KZn4SnAs2 (P-6m2, No. 187)
functional: DFT-PBEsol
electrical resistivity at 300 K: 49.9 μΩ cm

Li2IrPt (Imm2, No. 44)
functional: DFT-PBEsol
electrical resistivity at 300 K: 8.6 μΩ cm

beta-NbH
functional: DFT-PBEsol
electrical resistivity at 300 K: 8.9 μΩ cm

BaCu2In3 (P6/mmm, No. 191)
functional: DFT-PBEsol
electrical resistivity at 300 K: 16.9 μΩ cm